DFT results

Calculations on BaGe7N10 (space group Pc) with r²SCAN yield a net moment of 0.00 μB per atom.

Calculations on CrNbS5 (space group P21/m) with r2SCAN+rVV10 yield an energy of formation of -0.93 eV per atom.

Calculations on AgCuSnTe4Zn (space group I-4) with the study of doping limits (r2SCAN+rVV10, against HSE06's band edges) yield a n-type doping limit below the conduction-band bottom of 0.27 eV and a p-type doping limit above the valence-band top of -0.07 eV.

Calculations on Ba3Ga2O6 (space group C2/c) with r²SCAN yield a shear modulus of 37 GPa and a Young's modulus of 95 GPa.

With r²SCAN, we obtain for the (110) B2 GaNi surface (space group Pm-3m) (slab: large) an adsorption energy of H by r2SCAN of -0.19 eV, an adsorption energy of CO by r2SCAN of -1.217 eV and an adsorption energy of H less that of CO by r2SCAN of 1.03 eV.

Calculations on V_Ba^{×} in Ba2GePd2 (space group Fdd2) (Ba-rich conditions) with r²SCAN yield a defect formation energy of 1.56 eV.

Calculations on Tl5Y3 (space group Cmcm) with r²SCAN yield a density of 10.03 g/cm³, an energy above competing phases of -14 meV/atom, a cohesive energy of 3.26 eV/atom and a states at Fermi level of 0.49 per eV per atom.

With GGA-PBEsol, we obtain for the (332) Th3P4-type La3Te4 surface a surface energy of 0.61 J/m².